Calculated properties

## Y2O3 in the amorphous state, reaction Y-O + H2 → Y-H + H-O of one molecule with one Y-O bond, lowest value found among bonds of this type
PBE0-D3(BJ) on r2SCAN+rVV10 geometries results
remark: barely checked against measurements; a learned potential made the glass; probably about 0.2 eV too low, to judge by coupled cluster on molecules; the search is unsure in glasses with a metal; the molecule may have easier ways to react
energy of the activated complex relative to the free gas and the bare glass: 0.16 eV

## α-quartz SiO2(10-10) with a vicinal silanol density of 7.6 nm⁻², etch step (*O)2SiF2 + HF(g) + NH3(g) → (*O)SiF3 + *OH + NH3(g) (HF breaking the Si-O back bond, with NH3 as the proton's relay; once the site has reacted with 1 HF), 1.31 nm² surface cell
rev-vdW-DF2//r2SCAN+rVV10 results
remark: r2SCAN+rVV10 missed its lab check on barriers; a lower path may exist
transition state energy ETS referenced to the free reactants: -0.62 eV
ΔE‡_rev (from an intermediate): 0.08 eV

## SnO2 in the amorphous state, reaction Sn-O + H2O → Sn-OH + H-O of one molecule with one Sn-O bond, for one 2.05 Å Sn–O bond chosen for its low-energy transition state, attacked Sn coordinated by 5 O, leaving O by 3 Sn, Sn–O–Sn angles 106° and 126° to that bond
r2SCAN on r2SCAN+rVV10 geometries results
remark: barely checked against measurements; a learned potential made the glass; other bonds change too; probably about 0.2 eV too low, to judge by coupled cluster on molecules; the search is unsure in glasses with a metal; the attacked bond doesn't fully break
energy of the activated complex relative to the free gas and the bare glass: -0.50 eV

## MgSiO3 in the amorphous state, reaction Mg-O + H2 → Mg-H + H-O of one molecule with one Mg-O bond, d(Mg–O) = 2.02 Å, bond selected for a low-lying product, attacked Mg 5-fold coordinated by O, leaving O bonded to 1 Si and 2 Mg, angles 91°, 137° to the bond
rev-vdW-DF2 on r2SCAN+rVV10 geometries results
remark: barely checked against measurements; a learned potential made the glass; other bonds change too; probably about 0.2 eV too low, to judge by coupled cluster on molecules; the search is unsure in glasses with a metal; counted from a lower form of the glass
energy of the activated complex relative to the free gas and the bare glass: 2.13 eV

## clean Si(001)-(2×1), reaction PH3(g) → PH2* + H* (dissociative adsorption) at neighbouring atoms of two dimers in one row (bare Ge and bare Ge), 2.36 nm² surface cell
RPBE//r2SCAN+rVV10 results
remark: r2SCAN+rVV10 missed its lab check on barriers; a state with two lone dangling bonds may have a lower, spin-polarized form
relative energy of the transition state (zero = separated reactants): 0.21 eV
activation energy of the reverse reaction: 0.86 eV

## Hf2Si2O5N2 in the amorphous state, reaction Hf-O + NH3 → Hf-NH2 + H-O of one molecule with one Hf-O bond, 3 typical bonds, averaged
r2SCAN on r2SCAN+rVV10 geometries results
remark: barely checked against measurements; a learned potential made the glass; probably about 0.2 eV too low, to judge by coupled cluster on molecules; the search is unsure in glasses with a metal; at some sites the attacked bond doesn't fully break
energy of the activated complex relative to the free gas and the bare glass: 2.06 eV

## GeS2 in the amorphous state, reaction Ge-S + H2 → Ge-H + H-S of one molecule with one Ge-S bond, lowest value found among bonds of this type
PBE0-D3(BJ) on r2SCAN+rVV10 geometries results
remark: barely checked against measurements; a learned potential made the glass; probably about 0.2 eV too low, to judge by coupled cluster on molecules; a higher saddle may lie on the way
energy of the activated complex relative to the free gas and the bare glass: 0.56 eV

## HfSiO4 in the amorphous state, reaction Si-O + H2S → Si-SH + H-O of one molecule with one Si-O bond, 2 typical bonds, averaged
r2SCAN+rVV10 results
remark: barely checked against measurements; a learned potential made the glass; probably about 0.2 eV too low, to judge by coupled cluster on molecules; the search is unsure in glasses with a metal; the molecule may have easier ways to react; at some sites a higher saddle may lie on the way
energy of the activated complex relative to the free gas and the bare glass: 2.25 eV
E_act with respect to the molecule's most favorable state next to the bond: 2.24 eV

## Al3O3N in the amorphous state, reaction Al-O + NH3 → Al-NH2 + H-O of one molecule with one Al-O bond, one bond picked for low TS energy, r = 1.98 Å, attacked Al coordination: 4 O + 1 N, leaving O coordination: 3 Al (89°, 138° to the bond)
PBE0-D3(BJ) on r2SCAN+rVV10 geometries results
remark: barely checked against measurements; a learned potential made the glass; other bonds change too; probably about 0.2 eV too low, to judge by coupled cluster on molecules; the search is unsure in glasses with a metal; the attacked bond doesn't fully break; a higher saddle may lie on the way
energy of the activated complex relative to the free gas and the bare glass: 0.79 eV

## La2O3 in the amorphous state, reaction La-O + NH3 → La-NH2 + H-O of one molecule with one La-O bond, for a single typical 2.46 Å bond, target La 7-fold coordinated by O, leaving O 4-fold by La at 104°, 106° and 135° to the bond
rev-vdW-DF2 on r2SCAN+rVV10 geometries results
remark: barely checked against measurements; a learned potential made the glass; other bonds change too; probably about 0.2 eV too low, to judge by coupled cluster on molecules; the search is unsure in glasses with a metal; the attacked bond doesn't fully break; includes a lasting rearrangement of the glass
energy of the activated complex relative to the free gas and the bare glass: 0.87 eV

## organosilicate glass (SiCOH) with CH2 as a quarter of its bridges (modelled as Si32C16O48H32), reaction Si-C + H2S → Si-SH + H-C of one molecule with one Si-C bond, at one 1.84 Å bond picked as typical, with the attacked Si bonded to 3 O and 1 C, and the leaving C to 2 H and 2 Si at angles of 110°, 110° and 110° to the bond
rev-vdW-DF2 on r2SCAN+rVV10 geometries results
remark: barely checked against measurements; the glass is a bond-switching model; other bonds change too; probably about 0.2 eV too low, to judge by coupled cluster on molecules
energy of the activated complex relative to the free gas and the bare glass: 2.49 eV
E_act with respect to the molecule's most favorable state next to the bond: 2.97 eV

## B- and P-doped silica glass with B:P:Si = 3:2:14 (simulated as Si28B6P4O75), reaction B-O + H2S → B-SH + H-O of one molecule with one B-O bond, B–O scission at a site chosen as representative, 1.35 Å bond, target B bound to 3 O, leaving-group O shared by 1 B and 1 Si with a bridging angle of 142°
PBE0-D3(BJ) on r2SCAN+rVV10 geometries results
remark: barely checked against measurements; the glass is a bond-switching model; probably about 0.2 eV too low, to judge by coupled cluster on molecules
energy of the activated complex relative to the free gas and the bare glass: 1.90 eV
E_act with respect to the molecule's most favorable state next to the bond: 2.04 eV

## amorphous ZnSnO3, reaction Zn-O + NH3 → Zn-NH2 + H-O of one molecule with one Zn-O bond, at one 2.09 Å bond picked as typical, with the attacked Zn bonded to 4 O, and the leaving O to 2 Sn and 1 Zn at angles of 95° and 140° to the bond
r2SCAN+rVV10 results
remark: barely checked against measurements; a learned potential made the glass; other bonds change too; probably about 0.2 eV too low, to judge by coupled cluster on molecules; the search is unsure in glasses with a metal
energy of the activated complex relative to the free gas and the bare glass: 1.88 eV
E_act with respect to the molecule's most favorable state next to the bond: 0.61 eV

## organosilicate glass (SiCOH) with one methyl group to three Si (modelled as Si30C10O55H30), reaction Si-O + H2S → Si-SH + H-O of one molecule with one Si-O bond, lowest found in a search over such bonds
r2SCAN on r2SCAN+rVV10 geometries results
remark: barely checked against measurements; the glass is a bond-switching model; probably about 0.2 eV too low, to judge by coupled cluster on molecules
energy of the activated complex relative to the free gas and the bare glass: 1.43 eV

## SiOₓ glass (x = 1.5, simulated as Si44O66), reaction Si-O + HCl → Si-Cl + H-O of one molecule with one Si-O bond, one bond chosen as representative, 1.63 Å long, coordination 4 O at the attacked Si and 2 Si at the leaving O, angle at that O 156°
r2SCAN on r2SCAN+rVV10 geometries results
remark: barely checked against measurements; the glass is a bond-switching model; probably about 0.2 eV too low, to judge by coupled cluster on molecules
energy of the activated complex relative to the free gas and the bare glass: 1.77 eV
E_act with respect to the molecule's most favorable state next to the bond: 1.62 eV

## silicon-rich hydrogenated amorphous silicon nitride (SiN:H) with 13% H (modelled as Si52N56H16), reaction Si-Si + NH3 → Si-NH2 + H-Si of one molecule with one Si-Si bond, at one 2.43 Å bond picked for a low transition state, with the attacked Si bonded to 3 N and 1 Si, and the leaving Si to 1 H, 2 N and 1 Si at angles of 106°, 110° and 117° to the bond
PBE0-D3(BJ) on r2SCAN+rVV10 geometries results
remark: barely checked against measurements; the glass is a bond-switching model; other bonds change too; probably about 0.2 eV too low, to judge by coupled cluster on molecules; the highest of 2 saddles; leaves out any barrier to the bond's final parting; a higher saddle may lie on the way
energy of the activated complex relative to the free gas and the bare glass: 1.03 eV
E_act with respect to the molecule's most favorable state next to the bond: 1.51 eV